DFT results

MoRu3Si2 (space group P4/mmm) was studied in RPA@r²SCAN, where its formation energy per atom equals -0.42 eV per atom.
Within rVV10, WSn2S4Se2 (space group C2/m) is found to have an avg. NN distance at the W site (6 neighbors) of 2.508 Å.